Relaxed structures from a DFT study of these cases:
- an O vacancy with added S near the interface of Al2O3 on cation-terminated In0.5Ga0.5As(001)
- an O vacancy near the interface of Al2O3 on cation-terminated In0.5Ga0.5As(001)

They can include metastable forms and reference structures, such as a clean host or a free molecule. Learned potentials proposed many of the starting structures, and made any amorphous part.

A periodic cell (Al58As48Ga28H2In28O97S), relaxed in r2SCAN:
262
Lattice="11.849 0 0 0 11.7451 0 0.4268 0.5867 31.418" pbc="T T T"
In 6.542 5.665 0.018
In 0.536 0.095 0.128
Ga 9.09 3.127 0.067
O 7.896 10.586 0.162
Ga 2.704 3.324 0.259
In 11.433 6.605 0.283
In 6.146 0.061 0.464
Ga 2.959 9.15 0.887
Ga 8.996 9.272 0.886
As 4.411 4.767 1.512
As 7.668 1.816 1.646
As 10.264 4.7 1.646
As 1.567 7.461 1.83
As 7.549 7.475 1.768
As 1.728 1.69 1.853
As 10.579 10.782 1.898
As 4.452 10.635 2.026
In 0.069 3.236 3.123
In 5.953 3.285 3.067
Ga 9.048 0.383 3.224
Ga 3.126 6.09 3.197
Ga 8.912 6.074 3.243
In 6.031 8.978 3.31
In 0.121 9.117 3.324
Ga 3.044 0.358 3.416
As 1.713 4.649 4.636
As 7.672 10.562 4.627
As 4.501 1.819 4.715
As 10.334 1.856 4.712
As 7.547 4.638 4.688
As 4.355 7.604 4.736
As 10.328 7.578 4.665
As 1.715 10.558 4.796
In 6.072 0.27 6.136
In 0.127 6.149 6.122
Ga 9.001 9.09 6.121
In 11.916 0.326 6.159
Ga 3.071 3.234 6.151
Ga 8.949 3.247 6.185
In 6.006 6.149 6.166
Ga 3.056 9.099 6.237
As 1.7 1.773 7.61
As 7.619 1.754 7.646
As 4.411 4.689 7.631
As 10.349 4.712 7.609
As 1.672 7.627 7.649
As 7.623 7.646 7.59
As 4.448 10.585 7.631
As 10.337 10.564 7.605
Ga 3.058 0.308 9.079
Ga 8.991 0.281 9.089
In 6.014 3.232 9.107
In 11.94 3.231 9.08
Ga 3.058 6.159 9.079
Ga 8.995 6.192 9.065
In 6.04 9.104 9.083
In 11.918 9.113 9.108
As 10.359 1.747 10.547
As 1.674 4.724 10.533
As 7.629 4.735 10.534
As 4.46 7.598 10.52
As 1.676 10.601 10.544
As 4.407 1.771 10.565
As 10.329 7.633 10.578
As 7.624 10.568 10.553
Ga 3.066 9.074 11.907
In 6.048 0.318 12.008
Ga 3.03 3.271 11.99
Ga 8.999 3.256 11.973
In 11.946 6.168 12.047
Ga 8.951 9.095 12.042
In 11.942 0.311 12.075
In 6.064 6.189 12.064
As 7.627 1.839 13.442
As 1.743 7.659 13.432
As 4.411 10.528 13.353
As 1.657 1.886 13.496
As 4.424 4.702 13.47
As 10.339 4.689 13.492
As 10.308 10.552 13.487
As 7.626 7.647 13.591
Ga 3.065 0.292 14.724
Ga 8.957 0.355 14.894
Ga 3.07 6.179 14.913
In 11.91 9.018 14.902
In 5.978 3.218 14.959
Ga 9.074 6.162 15.036
In 5.964 9.178 14.96
In 11.904 3.32 15.088
As 1.596 10.735 16.153
As 4.501 1.499 16.287
As 7.516 10.749 16.355
As 10.34 1.7 16.451
As 7.631 4.584 16.454
As 1.775 4.783 16.476
As 10.624 7.427 16.502
As 4.382 7.668 16.461
Ga 9.266 9.314 17.268
Ga 2.969 2.861 17.547
Ga 2.784 9.192 17.563
In 6.325 6.426 17.714
In 12.036 0.341 17.939
Ga 8.838 2.909 17.943
In 6.08 0.43 18.212
O 10.086 10.614 18.325
O 1.266 8.434 18.384
O 1.542 2.024 18.466
In 0.928 6.328 18.478
S 8.022 7.92 18.657
O 7.846 1.517 18.878
O 4.144 3.432 18.89
H 9.558 3.73 19.045
O 2.899 10.217 19.15
O 2.976 6.177 19.512
O 4.487 0.816 19.654
Al 4.241 4.963 19.714
O 5.735 5.922 19.696
O 0.689 4.464 19.756
Al 1.2 9.614 19.775
O 5.734 10.283 19.799
Al 1.175 2.804 19.996
Al 9.998 10.466 20.05
O 0.539 11.418 19.991
Al 7.056 9.24 20.18
Al 4.107 10.918 20.218
O 11.282 9.307 20.373
Al 8.1 1.492 20.645
Al 4.408 2.403 20.566
O 12.021 6.84 20.573
O 11.546 2.253 20.834
O 6.361 2.427 20.916
O 8.626 9.69 20.927
O 9.746 12.078 20.901
O 2.15 8.579 21.01
O 2.538 2.796 21.114
Al 2.794 6.952 21.067
O 4.482 4.17 21.275
Al 0.466 5.3 21.255
Al 5.93 6.535 21.359
Al 11.67 0.537 21.468
O 8.757 3.003 21.495
O 6.833 8.046 21.452
Al 11.332 8.086 21.573
O 3.326 10.718 21.908
O 7.464 12.075 21.883
Al 10.461 3.13 21.977
Al 7.104 3.666 21.981
O 4.316 6.857 21.969
O 2.039 5.626 22.063
O 4.41 1.357 22.194
O 10.909 4.842 22.212
O 6.886 5.394 22.344
Al 3.041 4.057 22.424
O 9.875 7.454 22.385
Al 8.341 8.49 22.435
O 1.296 0.831 22.486
Al 6.083 1.2 22.598
Al 2.257 9.354 22.602
Al 9.051 11.47 22.729
Al 2.996 0.497 22.822
O 0.43 8.871 22.84
O 10.931 11.264 22.853
O 11.076 2.35 23.394
O 6.737 2.711 23.402
Al 10.224 6.018 23.458
O 8.645 9.905 23.544
O 1.601 3.705 23.614
O 4.161 4.692 23.722
O 2.979 8.143 23.686
Al 1.04 2.017 23.831
Al 3.79 6.519 23.807
O 7.69 7.656 23.894
Al 11.863 10.221 23.915
O 8.972 1.051 23.962
Al 7.162 6.008 24.073
O 8.898 5.161 24.204
O 1.835 10.351 24.181
O 6.247 12.193 24.341
O 2.857 1.323 24.385
O 11.715 6.323 24.404
Al 7.472 1.683 24.608
O 5.348 6.824 24.62
Al 1.17 5.084 24.705
Al 10.36 1.689 24.991
Al 8.282 8.94 25.067
Al 5.046 4.528 25.239
O 2.607 5.95 25.216
Al 2.443 8.965 25.156
O 12.127 1.348 25.277
O 6.785 4.766 25.275
O 6.416 9.55 25.34
O 11.018 9.587 25.303
O 9.542 7.56 25.552
Al 8.536 4.143 25.71
Al 11.432 7.753 25.704
O 10.27 3.375 25.837
Al 5.451 8.158 25.819
Al 6.125 11.217 25.84
Al 3.726 1.423 25.916
O 7.909 2.492 26.04
O 4.675 2.958 26.003
O 1.263 8.296 26.242
O 9.779 0.508 26.35
O 1.063 4.279 26.304
O 3.781 8.694 26.252
O 4.613 11.762 26.531
O 8.616 9.699 26.683
Al 10.308 10.511 26.759
Al 0.785 1.009 26.891
O 4.525 5.336 26.855
Al 2.632 5.08 27.006
Al 11.463 3.653 27.128
O 11.171 6.533 27.053
Al 9.408 6.642 27.054
O 6.565 7.468 27.05
O 12.134 11.146 27.129
O 2.435 1.454 27.155
O 8.699 5.059 27.247
O 6.986 12.044 27.203
Al 8.477 1.301 27.427
Al 2.641 8.054 27.634
Al 4.869 3.642 27.759
O 11.588 2.045 27.904
O 1.941 6.42 27.985
Al 7.629 8.839 28.017
Al 5.593 6.336 28.106
O 3.121 3.788 28.211
O 10.829 9.444 28.249
O 8.873 7.47 28.448
O 6.042 9.712 28.406
Al 5.453 12.062 28.363
O 4.944 2.063 28.488
O 6.233 4.638 28.49
Al 12.131 6.193 28.464
O 4.178 7.514 28.468
O 8.661 2.691 28.554
Al 7.976 4.259 28.728
O 11.786 4.48 28.711
O 2.001 9.475 28.725
Al 0.405 10.352 28.663
Al 3.118 1.924 28.787
O 9.288 12.084 28.887
O 3.743 11.869 29.153
Al 10.696 1.317 29.294
Al 5.225 8.559 29.434
Al 9.981 8.463 29.474
O 8.432 9.508 29.504
O 6.257 7.138 29.716
O 11.443 7.178 29.683
Al 3.063 10.446 29.79
Al 8.118 11.165 29.824
O 11.83 11.707 29.778
O 6.548 11.996 29.841
O 1.745 2.104 29.935
Al 0.673 3.519 30.047
O 8.333 4.787 30.434
O 10.919 2.652 30.571
O 4.23 9.367 30.609
H 4.149 3.241 30.697
O 1.523 4.641 31.081
O 10.447 8.799 31.19
O 2.184 10.756 31.276

A periodic cell (Al58As48Ga28H2In28O97S), relaxed in HSE06:
262
Lattice="11.849 0 0 0 11.7451 0 0.4268 0.5867 31.418" pbc="T T T"
In 6.518 5.672 0.021
In 0.544 0.095 0.125
Ga 9.076 3.135 0.054
O 7.881 10.579 0.147
Ga 2.694 3.323 0.25
In 11.414 6.613 0.279
In 6.148 0.053 0.464
Ga 2.957 9.154 0.864
Ga 8.979 9.269 0.871
As 4.411 4.758 1.516
As 7.659 1.816 1.643
As 10.261 4.702 1.642
As 1.554 7.472 1.819
As 7.536 7.472 1.77
As 1.717 1.694 1.851
As 10.573 10.777 1.885
As 4.453 10.63 2.022
In 0.061 3.239 3.122
In 5.954 3.282 3.069
Ga 9.045 0.384 3.216
Ga 3.117 6.096 3.187
Ga 8.91 6.077 3.242
In 6.025 8.978 3.312
In 0.115 9.123 3.319
Ga 3.041 0.359 3.409
As 1.702 4.656 4.63
As 7.663 10.566 4.625
As 4.499 1.821 4.712
As 10.333 1.856 4.709
As 7.54 4.641 4.687
As 4.352 7.604 4.733
As 10.328 7.585 4.663
As 1.706 10.563 4.791
In 6.067 0.274 6.133
Ga 3.064 3.24 6.147
In 0.122 6.154 6.119
Ga 8.996 9.096 6.12
In 11.912 0.33 6.156
Ga 8.945 3.25 6.184
In 6.001 6.153 6.163
Ga 3.05 9.103 6.233
As 1.69 1.779 7.607
As 7.609 1.759 7.644
As 4.41 4.695 7.629
As 10.348 4.718 7.607
As 1.662 7.633 7.647
As 7.612 7.651 7.588
As 4.447 10.59 7.627
As 10.337 10.57 7.604
Ga 3.054 0.315 9.077
Ga 8.986 0.288 9.088
In 6.009 3.239 9.105
In 11.935 3.238 9.077
Ga 3.053 6.167 9.078
Ga 8.989 6.199 9.064
In 6.035 9.111 9.079
In 11.914 9.12 9.106
As 10.359 1.757 10.546
As 1.665 4.731 10.532
As 7.618 4.742 10.533
As 4.457 7.609 10.519
As 1.667 10.609 10.544
As 4.406 1.779 10.563
As 10.329 7.641 10.577
As 7.614 10.575 10.55
Ga 3.06 9.085 11.91
In 6.043 0.327 12.006
Ga 3.025 3.278 11.99
Ga 8.995 3.266 11.973
In 11.942 6.176 12.044
Ga 8.947 9.104 12.039
In 11.938 0.323 12.074
In 6.057 6.199 12.06
As 7.618 1.847 13.442
As 1.733 7.667 13.434
As 4.41 10.541 13.355
As 1.648 1.894 13.501
As 4.421 4.714 13.468
As 10.338 4.701 13.492
As 10.307 10.566 13.485
As 7.616 7.657 13.586
Ga 3.063 0.303 14.733
Ga 8.952 0.365 14.897
Ga 3.066 6.189 14.916
In 11.901 9.028 14.898
In 5.976 3.234 14.951
Ga 9.07 6.179 15.035
In 5.962 9.19 14.955
In 11.895 3.329 15.087
As 1.589 10.738 16.157
As 4.505 1.522 16.288
As 7.624 4.598 16.448
As 7.503 10.759 16.358
As 10.342 1.708 16.456
As 1.765 4.791 16.48
As 10.62 7.443 16.501
As 4.388 7.678 16.455
Ga 9.26 9.327 17.271
Ga 2.966 2.873 17.56
Ga 2.787 9.197 17.567
In 6.322 6.434 17.717
In 12.044 0.353 17.938
Ga 8.83 2.92 17.945
In 6.082 0.452 18.206
O 10.082 10.617 18.33
O 1.279 8.429 18.39
O 1.541 2.033 18.476
In 0.947 6.33 18.49
S 8.01 7.928 18.65
O 7.839 1.529 18.883
O 4.14 3.438 18.903
H 9.545 3.753 19.047
O 2.902 10.223 19.151
O 2.979 6.176 19.523
O 4.502 0.819 19.651
Al 4.242 4.964 19.729
O 5.734 5.923 19.694
O 0.697 4.467 19.769
Al 1.205 9.616 19.773
O 5.736 10.282 19.811
Al 1.182 2.809 20.008
O 0.525 11.42 19.982
Al 10.011 10.469 20.052
Al 7.06 9.245 20.182
Al 4.114 10.923 20.218
O 11.292 9.306 20.372
Al 8.103 1.499 20.648
Al 4.414 2.404 20.574
O 12.035 6.84 20.576
O 11.552 2.256 20.84
O 6.368 2.43 20.924
O 8.634 9.689 20.922
O 9.751 12.08 20.904
O 2.158 8.584 21.008
O 2.546 2.798 21.125
Al 2.797 6.957 21.073
O 4.489 4.168 21.284
Al 0.474 5.303 21.264
Al 5.939 6.535 21.355
O 6.846 8.041 21.447
Al 11.673 0.54 21.467
O 8.765 3.01 21.491
Al 11.343 8.088 21.572
O 3.324 10.729 21.902
O 7.476 12.083 21.887
Al 10.468 3.136 21.978
Al 7.113 3.667 21.984
O 4.326 6.857 21.963
O 2.046 5.632 22.07
O 4.423 1.351 22.194
O 10.915 4.847 22.216
O 6.895 5.395 22.34
Al 3.047 4.065 22.429
O 9.886 7.458 22.383
Al 8.351 8.492 22.428
O 1.298 0.838 22.486
Al 6.096 1.206 22.6
Al 2.264 9.363 22.595
Al 9.063 11.473 22.723
Al 2.999 0.506 22.819
O 0.441 8.873 22.835
O 10.942 11.261 22.843
O 11.081 2.36 23.397
O 6.755 2.711 23.401
Al 10.23 6.027 23.462
O 8.656 9.906 23.534
O 1.607 3.714 23.614
O 4.165 4.705 23.722
O 2.989 8.148 23.67
Al 1.043 2.028 23.827
Al 3.799 6.527 23.8
O 7.695 7.664 23.889
Al 11.873 10.221 23.906
O 8.994 1.046 23.962
Al 7.174 6.014 24.067
O 8.903 5.175 24.207
O 1.843 10.349 24.17
O 6.266 0.454 24.344
O 2.862 1.33 24.382
O 11.721 6.332 24.404
Al 7.496 1.681 24.599
O 5.353 6.83 24.622
Al 1.18 5.097 24.698
Al 10.365 1.707 24.998
Al 8.291 8.95 25.058
Al 2.448 8.961 25.139
Al 5.05 4.558 25.24
O 2.614 5.962 25.209
O 12.132 1.374 25.278
O 6.79 4.776 25.268
O 6.424 9.564 25.345
O 11.031 9.598 25.299
O 9.551 7.571 25.543
Al 8.542 4.157 25.712
Al 11.438 7.764 25.699
O 10.278 3.394 25.841
Al 5.458 8.169 25.816
Al 6.138 11.233 25.847
Al 3.732 1.448 25.914
O 7.932 2.499 26.021
O 4.668 2.988 26.002
O 1.271 8.305 26.23
O 3.785 8.708 26.235
O 1.068 4.303 26.299
O 9.789 0.525 26.357
O 4.632 11.798 26.532
O 8.63 9.713 26.667
Al 10.319 10.526 26.75
Al 0.789 1.032 26.888
O 4.525 5.359 26.853
Al 2.634 5.102 27
Al 9.411 6.661 27.048
O 6.57 7.482 27.049
Al 11.474 3.673 27.123
O 11.173 6.554 27.052
O 12.138 11.17 27.121
O 2.439 1.471 27.151
O 8.697 5.082 27.244
O 6.997 12.065 27.208
Al 8.486 1.326 27.427
Al 2.648 8.074 27.62
Al 4.862 3.671 27.752
O 11.597 2.068 27.903
O 1.947 6.443 27.977
Al 7.642 8.86 28.004
Al 5.594 6.358 28.103
O 3.118 3.811 28.204
O 10.844 9.467 28.242
O 8.88 7.493 28.439
O 6.064 9.719 28.406
Al 5.459 12.108 28.359
O 4.941 2.097 28.487
O 8.635 2.718 28.541
O 6.225 4.663 28.483
Al 12.139 6.213 28.457
O 4.183 7.539 28.452
Al 0.418 10.374 28.65
Al 7.964 4.284 28.724
O 11.795 4.5 28.704
O 2.013 9.504 28.705
Al 3.118 1.95 28.78
O 9.291 12.124 28.898
O 3.755 11.895 29.143
Al 10.715 1.328 29.291
Al 5.233 8.574 29.42
Al 9.991 8.484 29.46
O 8.453 9.538 29.478
O 6.243 7.145 29.723
O 11.46 7.199 29.679
Al 3.077 10.47 29.77
Al 8.114 11.187 29.807
O 11.843 11.721 29.771
O 6.548 12.024 29.84
O 1.744 2.117 29.928
Al 0.671 3.53 30.038
O 8.311 4.798 30.437
O 10.911 2.672 30.556
O 4.233 9.383 30.589
H 4.148 3.24 30.69
O 1.519 4.641 31.079
O 10.429 8.788 31.185
O 2.198 10.775 31.255
